| compound | symmetry | case | method | remark | result | measured |
|---|---|---|---|---|---|---|
| tetragonal CrAu5 | P4/mmm | - | MS-B86bl | not the ground state | D(E) averaged from about 0.2 eV below to about 0.2 eV above EF 0.515 states/eV per atom; degree of spin polarisation around EF 27.86 %; maximum site-projected spin moment 3.641 μB | - |
| monoclinic FeCo4Pd | P2/m | - | LDA | - | D(E) averaged from about 0.2 eV below to about 0.2 eV above EF 1.000 states/eV per atom; degree of spin polarisation around EF -69.71 %; maximum site-projected spin moment 2.758 μB | - |
| V5Pd | Cmmm | at 1.5 GPa | PBEsol | - | D(E) averaged from about 0.2 eV below to about 0.2 eV above EF 0.890 states/eV per atom | - |
| Si5C | Imm2 | at 6 GPa | r2SCAN | - | D(E) averaged from about 0.2 eV below to about 0.2 eV above EF 0.055 states/eV per atom | - |
| Zr6Ga2P | P-62m | - | PBEsol | - | D(E) averaged from about 0.2 eV below to about 0.2 eV above EF 0.965 states/eV per atom; Hill shear modulus 65.04 GPa; VRH Young's modulus 166.6 GPa; C11 214.1 GPa; C12 80.56 GPa; C13 89.03 GPa | - |
| TiB | Pnma | - | r2SCAN | - | D(E) averaged from about 0.2 eV below to about 0.2 eV above EF 0.461 states/eV per atom; Hill shear modulus 201.6 GPa; VRH Young's modulus 460.6 GPa; νH 0.142; polycrystalline P-wave velocity 10.27 km/s; aggregate shear-wave velocity VS 6.631 km/s | Young's modulus = 467 GPa |
| orthorhombic Ti3W3Si4 | Amm2 | - | GAM | - | D(E) averaged from about 0.2 eV below to about 0.2 eV above EF 0.645 states/eV per atom | - |
| hexagonal TiHfCAs | P63mc | - | HSE06 | - | D(E) averaged from about 0.2 eV below to about 0.2 eV above EF 0.474 states/eV per atom | - |
| rhombohedral Y2Cu3Zn | R-3m | - | r²SCAN+SOC | - | D(E) averaged from about 0.2 eV below to about 0.2 eV above EF 0.655 states/eV per atom | - |
| BaCrNiAs2 | I-4m2 | at 4 GPa | LAK | doubtful | D(E) averaged from about 0.2 eV below to about 0.2 eV above EF 0.257 states/eV per atom; degree of spin polarisation around EF 98.22 %; maximum site-projected spin moment 3.015 μB | - |
| rhombohedral Hf2CdC | R-3m | - | HSE06 | - | D(E) averaged from about 0.2 eV below to about 0.2 eV above EF 0.362 states/eV per atom | - |
| hexagonal Ti4CuAlN2 | P-6m2 | - | PBEsol | - | D(E) averaged from about 0.2 eV below to about 0.2 eV above EF 0.609 states/eV per atom; C11 312.7 GPa; C12 91.79 GPa; C13 102.4 GPa; C33 286.7 GPa; C44 29.59 GPa | - |